Sc₅O₂ (C2/m, monoclinic) by DFT-r2SCAN => shear modulus 61 GPa, Young's modulus 152 GPa